Calculations on Co4Sb3As in Pmm2 with DFT-r2SCAN yield a states at Fermi level with spin-orbit coupling of 0.49 per eV per atom.

With DFT-r2SCAN, we obtain for rhombohedral W2Mn3Fe in R-3m a states at Fermi level with spin-orbit coupling of 0.74 per eV per atom and a cohesive energy with spin-orbit coupling of 4.77 eV/atom.